VWTiC3 [P3m1], biaxially strained by +1% in the (10-10) plane by PBEsol+SOC → density of states within about 0.2 eV of the Fermi level 0.494 states/eV per atom